Computed values

* C_i near SiO2/4H-SiC on the polar (0001) and (0001̄) faces (model 3), d = 4.8 Å into a-SiO2, interface 1 (4H-SiC Si face, (0001)), 1O+1Si bonded at charge +2, 1O+2Si bonded at charge -2: HSE06 hybrid DFT (remark: one site in one model; the defect moves or rebonds away from this site; its depth differs with its charge) total spin magnetisation in charge state +2 0.00 Bohr magnetons, length of the shortest bond formed by the C atom, with O, charge state +2 1.109 angstrom, atomic charge of C in the intrinsic atomic orbital basis, charge state +2 0.34 e